Calculated properties

With HSE06+D3, we obtain for monoclinic SnGe2SSe5 in Cm (+1.6% biaxial strain in the (001) plane) a volume of 24 Å³ per atom. Calculations on tetragonal Ca4Zn2N2BiSb in P4/mmm (P4/mmm order with 100% unlike pairs) with HSE06 (remark: doubtful: it includes the strain energy of another functional's geometry) yield an energy relative to the I4/mmm order of -0.887 meV/atom.